First-principles data

According to DFT-r2SCAN, monoclinic Ti2GaAl6 in C2/m has a bare intraband plasma frequency ħω_p of 3.76 eV, a minimum unscreened plasma energy over polarizations of 2.70 eV, a lowest plasmon frequency of 16.47 eV, a total solar absorptance of an opaque surface of 38 %, a T_vis of a 10 nm film of 15 % and a width of the energy range where the principal components of Re ε differ in sign of 0.00 eV.
According to DFT-r2SCAN, cubic V6RhAs in Pm-3 has a bare intraband plasma frequency ħω_p of 2.62 eV, a lowest plasmon frequency of 18.59 eV, a plasmonic quality factor −ε1/ε2 at 633 nm of 0.38, a total solar absorptance of an opaque surface of 33 %, a T_vis of a 10 nm film of 13 % and an average imaginary part of the interband relative permittivity (800–2500 nm) of 60.
According to DFT-r2SCAN, Sc3PtGaAl2Ge2 in Amm2 has a bare intraband plasma frequency ħω_p of 3.11 eV, a minimum unscreened plasma energy over polarizations of 2.69 eV, a lowest plasmon frequency of 15.97 eV, a total solar absorptance of an opaque surface of 50 %, a T_vis of a 10 nm film of 20 % and a width of the energy range where the principal components of Re ε differ in sign of 0.00 eV.
According to DFT-r2SCAN, tetragonal Pd7InGe2 in I4/mmm has a bare intraband plasma frequency ħω_p of 4.78 eV, a minimum unscreened plasma energy over polarizations of 4.54 eV, a plasmonic quality factor −ε1/ε2 at 633 nm of 0.43, a total solar absorptance of an opaque surface of 36 %, a T_vis of a 10 nm film of 27 % and a width of the energy range where the principal components of Re ε differ in sign of 0.00 eV.
According to DFT-r2SCAN, monoclinic ordered Sc3PTe1.5S0.5 in C2/m has a bare intraband plasma frequency ħω_p of 3.16 eV, a minimum unscreened plasma energy over polarizations of 1.95 eV, a lowest plasmon frequency of 17.46 eV, a total solar absorptance of an opaque surface of 59 %, a T_vis of a 10 nm film of 47 % and a width of the energy range where the principal components of Re ε differ in sign of 0.52 eV.
At the DFT-r2SCAN level, BaSrPt2Ga4 in Amm2 shows a bare intraband plasma frequency ħω_p of 3.96 eV, a minimum unscreened plasma energy over polarizations of 3.34 eV, a lowest plasmon frequency of 12.04 eV, a plasmonic quality factor −ε1/ε2 at 633 nm of 0.47, a total solar absorptance of an opaque surface of 42 % and a T_vis of a 10 nm film of 37 %.
According to DFT-r2SCAN, orthorhombic Zr2AlSi3 in Amm2 has a bare intraband plasma frequency ħω_p of 3.52 eV, a minimum unscreened plasma energy over polarizations of 2.63 eV, a lowest plasmon frequency of 17.79 eV, a total solar absorptance of an opaque surface of 47 %, a T_vis of a 10 nm film of 21 % and a width of the energy range where the principal components of Re ε differ in sign of 0.00 eV.
According to DFT-r2SCAN, NpAm4O10 in I4/mmm has a bare intraband plasma frequency ħω_p of 1.59 eV, a minimum unscreened plasma energy over polarizations of 0.88 eV, a total solar absorptance of an opaque surface of 72 %, a T_vis of a 10 nm film of 87 % and an average imaginary part of the interband relative permittivity (800–2500 nm) of 8.0.